Within HSE06+D3(BJ), TaHf3S2Te5Se (Pm, No. 6) is found to have a calculated electronic band gap of 0.0 eV.